First-principles data

Q: What does transition-state theory on ωB97M-V//r2SCAN+rVV10 give for MoO2Cl2 adsorbed on a full inhibitor layer of (3-aminopropyl)triethoxysilane (bound by APTES + H* → SiC7H18NO2* + C2H6O; 1.4 per nm²) on amorphous SiO2 with 4.1 OH per nm² (1.45 nm² cell, gas at 10 Pa) (remark: not checked against measurements; one patch of a glass that a learned potential made; the slab has a lower form; with estimated vibrations)?
A: The log10 of the equilibrium fractional coverage by the intact molecule, ignoring reactions (400 °C) is -7.2.